DFT results

TaNb3AsP3 (Cm) / LAK (remark: doubtful: it includes the strain energy of another functional's geometry) / formation energy referenced to the Cm phases of Nb4AsP3 and Ta4AsP3 -0.597 meV atom⁻¹